Calculated properties

With hybrid DFT (HSE06), we obtain for P on the Ga site (P_Ga) in zinc-blende gallium(III) phosphide (most stable geometry for each charge state) (remark: not checked against measurements) an isotropic principal value of the elastic dipole (positive if it expands the crystal) (charge +2, Fermi level at the valence band top) of -1.1 eV.

With DFT (r2SCAN), we obtain for a Zn atom (bonded to 4 O at 1.93 to 1.99 Å) in amorphous InGaZnO4 of low density (5.24 g/cm³) (defect-free, quenched sample 1) (remark: such values missed their lab check; a learned potential made the glass) a quadrupole coupling C_Q of ⁶⁷Zn of 11.3 MHz and a field-gradient asymmetry η of 0.79.

Calculations on C on Si's site next to interstitial H in α-quartz SiO2 [P3221] (charge 0, spin 1/2, about C1 symmetry, nucleus: O with 1 C at 1.33 Å and 1 Si at 1.60 Å, 1.33 Å from the atom with the most spin) with hybrid DFT (HSE06) (remark: this charge is never the stable one) yield a net p spin on the atom (in its PAW sphere) of 0.058 electrons.

Calculations on Si/Mo(111) adlayer system with atomic Si (slab cell with a surface area of 1.2 nm²) with RPBE//rev-vdW-DF2 (remark: lies above a mixture of thinner and denser layers in rev-vdW-DF2) yield a mean formation energy per adsorbate (2.5 per nm², against SiH4(g) and H2(g)) of -1.66 eV.

With hybrid DFT (HSE06), we obtain for vanadium (V, which isn't a vacancy) on Si's site in diamond cubic Si [Fd-3m] (charge -1, spin 1, about Td symmetry, nucleus: V with 4 Si at 2.44 to 2.45 Å, part of the defect and with the most spin) a net spin on the atom (in its Voronoi cell) of 2.235 electrons, a net s spin on the atom (in its PAW sphere) of 0.025 electrons and a net d spin on the atom (in its PAW sphere) of 2.020 electrons.

Calculations on a Cl atom (in ClSi; bonded to Si) of reacted SiH3Cl (split into ClSi (on Ru) and 3 × H (on Ru)) on Ru(0001) (clean surface) (adsorbate coverage of 0.99 per nm²) with r2SCAN on r2SCAN+rVV10 geometries (remark: other products may be lower) yield a Bader charge of Cl (ground state) of -0.74 e, a Bader charge of Cl (with the core hole, counting its charge) of -0.07 e and an adsorbate's gain of Bader electrons with the core hole (which overstates the charge transfer) of 0.81.

With r2SCAN with HSE06 band edges + a polaron self-interaction correction, we obtain for a Mg interstitial (Mg_i) in baddeleyite-type hafnium dioxide (remark: the carriers may be the host's own; a lower state may be missing) a zero phonon line (hole capture at charge +1) of 4.81 eV, a relaxation energy (hole capture at charge +1) of 0.89 eV, a mean phonon energy (hole capture at charge +1) of 67 meV, a lower bound on the Huang Rhys factor (hole capture at charge +1) of 13.3, a classical barrier to nonradiative capture (hole capture at charge +1) of 4.34 eV and an emission width at 300 K (hole capture at charge +1) of 0.62 eV.

Calculations on gaseous SF2 (name: sulfur difluoride) with binary-encounter-Bethe (BEB) theory on Hartree-Fock orbitals with an ωB97M-V threshold (remark: not checked against measurements) yield an electron-impact ionization rate coefficient (Maxwellian electrons, kT = 2 eV) of 9.3e-17 m³/s, an electron-impact ionization rate coefficient (Maxwellian electrons, kT = 3 eV) of 7.2e-16 m³/s, an electron-impact ionization rate coefficient (Maxwellian electrons, kT = 5 eV) of 4.7e-15 m³/s and an electron-impact ionization rate coefficient (Maxwellian electrons, kT = 10 eV) of 2.6e-14 m³/s.